First-principles data

According to r2SCAN, trigonal Zn4Cd2S3Se3 in No. 156 ((10-10) biaxial strain, ε_∥ = +1%, ε_⊥ = 0) (remark: without LO-TO splitting) has a highest phonon wavenumber at q = 0 (without LO–TO splitting) of 317 cm^-1.
According to PBEsol, tetragonal ordered Rb2Te0.5Se0.5 in No. 123 (remark: without LO-TO splitting) has a highest phonon wavenumber at q = 0 (without LO–TO splitting) of 96 cm^-1.
At the r2SCAN+D3(BJ) level, V3S2 in I4/mmm (remark: without LO-TO splitting) shows a highest phonon wavenumber at q = 0 (without LO–TO splitting) of 416 cm^-1.
At the PBEsol level, trigonal ZrLiSe2 in No. 164 (+0.75% [0001] uniaxial strain) (remark: without LO-TO splitting) shows a highest phonon wavenumber at q = 0 (without LO–TO splitting) of 322 cm^-1.
At the HSE06 level, tetragonal ZnRhHf4 in No. 123 ((001) biaxial strain, ε_∥ = +3%, ε_⊥ = 0) (remark: without LO-TO splitting) shows a highest phonon wavenumber at q = 0 (without LO–TO splitting) of 166 cm^-1.
According to r2SCAN, trigonal Al3In3Sb2As4 in No. 156 (under 4 GPa) (remark: without LO-TO splitting) has a highest phonon wavenumber at q = 0 (without LO–TO splitting) of 393 cm^-1.
According to PET-OMat-S (machine-learned potential), rhombohedral NiMnLa2O6 in No. 148 (remark: without LO-TO splitting) has a highest phonon wavenumber at q = 0 (without LO–TO splitting) of 620 cm^-1.
At the SevenNet-l3i5 (machine-learned potential) level, FeNiP in P-62m (remark: without LO-TO splitting) shows a highest phonon wavenumber at q = 0 (without LO–TO splitting) of 411 cm^-1.